| Crystal | Space group | System | Theory | Remark | Result |
|---|---|---|---|---|---|
| NaBaP3O9 | No. 19 | Cl substitutional on O (Cl(O)), 4a site at (0.01, 0.06, 0.93) | r²SCAN with HSE06 band edges | - | (+/-) transition level above the valence band 4.58 eV; (+/-) transition level below the conduction band 2.88 eV |
| MgWO4 | C2/c | - | r²SCAN+rVV10 | - | exfoliation energy per unit area 26.1 meV Å⁻²; E_exfoliation 51 meV atom⁻¹; monolayer IP 8.76 eV; electron affinity of an isolated layer 4.12 eV |
| Fe3B0.25C0.75 | No. 62 | configurationally random alloy | DFT-r2SCAN | - | mean nearest-neighbor Fe–B bond distance 2.14 Å; mean nearest-neighbor Fe–C bond distance 2.10 Å |
| scheelite lutetium niobate | - | N substitutional on O (N(O)) | r²SCAN with HSE06 band edges | further charges may be stable | emission bandwidth at 300 K for electron capture by a center of charge 0 0.69 eV |